DFT results

Q: What does r2SCAN meta-GGA give for Cu₃BaO₄ (No. 65) (+3% uniaxial strain along [001])?
A: The largest local magnetic moment (spin contribution) is 0.566 μ_B, the energy difference ΔE with respect to the unstrained lattice is 2.600 meV/atom and the applied uniaxial stress (σ > 0 for tension) is 1.845 GPa.

Task: estimate the LC-ωPBE result for MoI₃ (No. 12).
Answer: largest local magnetic moment (spin contribution) 2.621 μ_B

Q: What does optB86b-vdW give for CoC2N2SeS (Cm)?
A: The largest local magnetic moment (spin contribution) is 0.873 μ_B.

Q: What does r2SCAN meta-GGA give for Hf2RuTiO8 (Cmmm) (on the lattice of Hf2ZrTiO8)?
A: The largest local magnetic moment (spin contribution) is 1.552 μ_B.

Q: What does HSE06 hybrid DFT give for VCsTe₂ (No. 15)?
A: The largest local magnetic moment (spin contribution) is 2.139 μ_B.

Q: What does WC give for FeCrW₂ (No. 225) (on the lattice of Ta2CrFe)?
A: The largest local magnetic moment (spin contribution) is 0.001 μ_B.

Task: estimate the r2SCAN+rVV10 result for MnAg₂GeS₄ (No. 82).
Answer: largest local magnetic moment (spin contribution) 4.279 μ_B

Q: What does r2SCAN+rVV10 give for K2MnCl4Br2 (I4/mmm) (+2.4% biaxial strain in the (001) plane, other dimensions held)?
A: The largest local magnetic moment (spin contribution) is 3.134 μ_B.